rSCAN gives VCuAl in P4/nmm, no. 129 (remark: doubtful: it includes the strain energy of another functional's geometry) an E_f of -0.21 eV/atom.

v2-sregTM predicts that V10PtRh in Pmmm, no. 47 (1 + 1 superlattice) has a density of electronic states g(E) within roughly 0.4 eV on either side of the Fermi level of 0.857 states/eV per atom.

r2SCAN predicts that LaRuAl3 in Pm-3m has a cell volume per atom of 20.9 Å³ per atom.

r2SCAN predicts that ordered Ta0.5Nb0.5Co2 in F-43m, no. 216 (1 + 1 superlattice) has a density of electronic states g(E) within roughly 0.4 eV on either side of the Fermi level of 1.388 states/eV per atom.

PBEsol gives Mg4NiPdAl2 in P-3m1 (2 + 2 superlattice) an E_f of -0.36 eV/atom.

EAM (force field) gives TaTiCo2Pt2Al2 in P2/m, no. 10 (2 + 2 superlattice) a bulk modulus K of 169 GPa.

mBEEF predicts that chalcopyrite ZnSnAs2 in I-42d (remark: doubtful: it includes the strain energy of another functional's geometry) has an E_f of -0.23 eV/atom. As measured, ZnSnAs2 (I-42d) has a formation enthalpy of -58.6 kJ/mol.

WC predicts that CaRhSi in P4/nmm, no. 129 has a calculated E_gap of 0.00 eV.

r2SCAN predicts that CaMgZn2O2S2 in P3m1, no. 156 (1 + 1 superlattice) has an E_f of -1.90 eV/atom.

AM05 gives K6OSe2 in P-3m1, no. 164 a cell volume per atom of 28.9 Å³ per atom.

PET-MAD-S 1.6 (machine-learned potential) predicts that SrLaAu4Sn4 in P4/nmm, no. 129 (2 + 2 superlattice) has an E_f of -0.60 eV/atom.

MACE-MPA-0 (machine-learned potential) gives HfZrInN in P2/m, no. 10 (1 + 1 superlattice) an arithmetic mean of the Voigt and Reuss shear moduli of 63.24 GPa, a Young's modulus E in the Hill approximation of 164.1 GPa, a Hill-averaged Poisson ratio of 0.297, a longitudinal wave velocity of the polycrystalline aggregate of 4.772 km s⁻¹, a speed of sound (shear waves, polycrystal) of 2.564 km s⁻¹ and a θD^el of 330.2 K.

TASK gives HoCsS2 in R-3m, no. 166 (remark: not the ground state) a maximum local spin moment of 3.796 μ_B.

r2SCAN gives Mn4Al2InGa in P4/mmm (2 + 2 superlattice) a density of electronic states g(E) within roughly 0.4 eV on either side of the Fermi level of 0.574 states/eV per atom, a spin polarisation of the electronic states near the Fermi level of -35.41 % and a maximum local spin moment of 3.566 μ_B.

PBEsol gives InSn in P4/nmm, no. 129 (2 + 2 superlattice) a cell volume per atom of 26.0 Å³ per atom.

HSE06 gives MgAlB4 in P6/mmm (2 + 2 superlattice) a calculated E_gap of 0.00 eV. As measured, MgAlB4 (phase not stated) has a band gap of 0 eV (a metal, no gap).